| Compound | Method | Remark | Thermochemical threshold energy at 0 K [eV] |
|---|---|---|---|
| gas-phase ion-pair formation e⁻ + SnF4(OMe2) → SnF4⁻ + Me2O⁺ + e⁻ | PBE0-D3(BJ)//ωB97X-D3(BJ) | not checked against measurements | 7.93 |
| reaction CHClBr<sub>2</sub>(g) + e⁻ → CHClBr⁻(g) + Br(g) | PBE0-D3(BJ)//ωB97X-D3(BJ) | not checked against measurements | 1.10 |
| gas-phase dissociative ionization e⁻ + BH2(NMe2) → BH(NMe2)⁺ + H + 2 e⁻ | r2SCAN-D4//ωB97X-D3(BJ) | not checked against measurements | 10.85 |
| the gas-phase dissociative ionization e⁻ + SnF(NH2)3 → SnF(NH2)2 + NH2⁺ + 2 e⁻ | B2GP-PLYP-D3(BJ)//ωB97X-D3(BJ) | not checked against measurements | 14.15 |